Computed values

r²SCAN molecular dynamics predicts that the recoil ejection of HfF from the surface of fluorinated monoclinic HfO₂(-111) at a coverage of 18.3 F nm⁻² (kick along the outward normal to the group HfF as a whole with ligands that it shared with its neighbours, which has 4 Hf-O, 3 Hf-F and 1 F-Hf bonds to the surface and whose Hf lies 2.72 Å below the highest atom, 1.31 nm² cell at 0 K, one trajectory after a recoil of 22.25 eV, the departing fragment being the kicked atoms with any ligands that hung on them, less any that have broken away) (remark: may be off, as the trajectory didn't conserve energy well) has a maximum decelerating force on the outgoing fragment of 7.36 eV/Å and a vertical rise of the escaping fragment at the force maximum of 3.47 Å.